DFT results

Task: estimate the HSE06 hybrid DFT result for Ti at an interstitial site (Ti_i) in monoclinic HfO2 (spin state with total moment 1 μB for defect charge -1 and 0 μB for defect charge -2) (remark: the host also self-traps holes; such energies were too low in their lab check).
Answer: photon energy of vertical emission on hole capture at charge -2, if radiative 4.82 eV

Q: What does harmonic transition-state theory on optB88-vdW//rev-vdW-DF2 give for the surface reaction CHCCHCHCC_ads → CCCHCHCC_ads + H_ads on single-crystal Mo(110) (remark: the same calculation in rev-vdW-DF2 missed its lab check on barriers)?
A: The decadic logarithm of the forward rate coefficient in s⁻¹ at 200 °C is 2.0, the decadic logarithm of the forward rate coefficient in s⁻¹ at 300 °C is 4.0, the decadic logarithm of the forward rate coefficient in s⁻¹ at 400 °C is 5.4 and the log10 kb (s⁻¹ per site, unit coverages) at 300 °C is 3.7.

Task: estimate the rev-vdW-DF2 result for the reaction Al(C2H5)(Cp)* → Al(C2H5)* + (Cp)* on Al-terminated RuAl(100) (remark: the barrier may be too low, as DFT didn't follow the whole path).
Answer: Al-C bond length in the transition state (breaking bond) 3.20 Å, imaginary frequency of the transition state (magnitude, rigid slab) 32 1/cm, net charge on the adsorbate at the saddle point (Bader partitioning) -2.28 e and zero-point energy correction to the forward activation energy -0.04 eV

Q: What does rev-vdW-DF2//r2SCAN+rVV10 give for HfI4 adsorbed on a full inhibitor layer of acetic acid (bound by AcOH → C2H3O2* + ½ H2; 7.6 per nm²), less one molecule per cell, on bare Ru(0001) (1.57 nm² cell) (remark: not checked against measurements)?
A: The energy of molecular adsorption, with negative values meaning bound is -0.40 eV.

Task: estimate the transition-state theory on optB88-vdW//r2SCAN+rVV10 result for the reaction Si-H* + Si2Cl6 → Si-Si(SiCl3)Cl2* + HCl on Si(100)-(2×1):H with one H per dimer atom (1.18 nm² supercell, gas pressure 10 Pa) (remark: r2SCAN+rVV10 missed its lab check on sticking probabilities; with estimated vibrations).
Answer: log10[k(250 °C)/s⁻¹] for the adsorbed precursor state reacting -4.0

Q: What does transition-state theory on PBEsol with r2SCAN+rVV10's prefactor give for a lone Ru atom adsorbed on Cu(110) with both in-plane lattice constants expanded by 3% (remark: not checked against measurements; the adatom is metastable, as it's lower once it enters or rearranges the surface)?
A: The single-path hopping rate in the second most favorable direction at 25 °C is 1.3e-19 s⁻¹, the single-path hopping rate in the second most favorable direction at 100 °C is 2.6e-13 s⁻¹, the single-path hopping rate in the second most favorable direction at 250 °C is 4.1e-06 s⁻¹ and the single-path hopping rate in the second most favorable direction at 400 °C is 0.039 s⁻¹.

Task: estimate the B3LYP-D4/C-PCM result for the intermediate in the aqueous cleavage of the Si-O bond of Si(CH3)(OH)2-OSiH3 (a cluster model of a low-k organosilicate) by water (helped by H2PO4⁻) (3 further explicit waters, etchant at 1 mol/L, associative path; at this point: adduct).
Answer: distance between the central Si and the leaving O 1.835 Å

Q: What does a collision-limit estimate on PBE0-D3(BJ) give for the gas-phase reaction CuF2 → CuF + F (remark: not checked against measurements)?
A: The log10 of the upper limit to the high-pressure-limit rate constant (s⁻¹) at 200 °C is -23.7, the log10 of the upper limit to the high-pressure-limit rate constant (s⁻¹) at 300 °C is -16.7 and the log10 of the upper limit to the high-pressure-limit rate constant (s⁻¹) at 400 °C is -11.7.

Task: estimate the r2SCAN meta-GGA result for polar orthorhombic ZrO2 (space group 29) with cation-site Ba at 3.12% and compensating O vacancies on 1.56% of the O sublattice (in-plane cell vectors of the polar phase's (001) plane scaled by +1% biaxial strain, own orientation of lowest energy, one special quasi-random Zr31BaO63 cell) (remark: not checked against measurements).
Answer: energy relative to the polar orthorhombic Pca2_1 film -5.2 meV per formula unit

Q: What does r2SCAN+rVV10 give for Sn_4 cluster on the clean GaN(10-10) surface (lowest-lying isomer found, unreacted with the support) (remark: this method missed its lab check)?
A: The island binding energy per atom with respect to well-separated adatoms (> 0 if bound) is 0.73 eV, the energy to remove one atom from the cluster as an isolated adatom is 1.24 eV, the binding energy per atom relative to free atoms (positive = bound) is 3.57 eV and the E_2 + E_2 − EN (adsorbed clusters, N the total number of atoms) is 1.55 eV.

Q: What does r2SCAN+rVV10 give for tetragonal (P42/nmc) ZrO2 with Si on 3.12% of the cation sites (stress-free, one quasi-random Zr31SiO64 cell) (remark: not checked against measurements)?
A: The shortest axis of the pseudocubic unit cell is 5.074 Å, the middle pseudocubic lattice parameter is 5.074 Å and the largest pseudocubic lattice parameter is 5.190 Å.

Q: What does CCSD(T)//ωB97X-D3(BJ) give for dissociative ionization of gaseous SiFBrI into SiFBr + I⁺ + 2 e⁻ by electron impact (remark: not checked against measurements)?
A: The minimum energy thermochemically required for the reaction at 0 K is 11.48 eV.